Simulation summary

Compound & Symmetry & Theory & Remark & Result \\
\hline
TaMoN(001) on top of cubic ZnS(110) & - & r2SCAN+rVV10 & this method failed a lab check: work of separation & work of separation 0.819 J m⁻² \\
GaAlN$_2$ & No. 156 & r2SCAN+rVV10 & - & shear modulus G 122 GPa; modulus of elasticity 306 GPa \\